First-principles data

formula  space group  case  theory  remark  result  experiment
In6AsP5  P31m  [11-20]–[1-100] shear strain: +3%  r2SCAN  -  calculated Eg (direct) 0.843 eV  -
CaPt6B2  P6/mmm  under 3 GPa  PBEsol+SOC  -  volume 15.8 Å^3/atom  -
KHfTe2  R3m  -  PET-OMat-S (machine-learned potential)  without LO-TO splitting  top zone-centre optical mode 170 cm^-1  -
Rh3MnAs4  Pm  -  LDA  -  DOS within ~0.2 eV of EF 0.561 states/eV per atom; spin polarization near the Fermi level -8.19 %; maximum site-projected spin moment 1.543 μB  -
SrAg2Te2  I4/mmm  -  HISS  -  volume 28.0 Å^3/atom  -
Ca2Cu3PdGe2P2  C2  under biaxial strain of +2.4% in the (001) plane  SevenNet-0 (machine-learned potential)  -  elastic strain energy 4.493 meV/atom; avg. in-plane stress (+ = tension) 1.784 GPa  -
HfPd2In  P4/mmm  -1.5% uniaxial strain along [100]  r2SCAN+SOC  -  DOS within ~0.2 eV of EF 0.454 states/eV per atom; mean carrier speed at the Fermi energy 4.511 10⁵ m/s; elastic strain energy 1.139 meV/atom; tension-positive uniaxial stress -1.253 GPa  -
antimonselite (Sb2Se3)  -  [001]–[010] shear strain: +4.5%  DD-RSH-CAM  -  calculated Eg (direct) 1.334 eV  unstrained Sb2Se3 (orthorhombic, Pnma): smallest direct gap = 1.17 eV (298 K)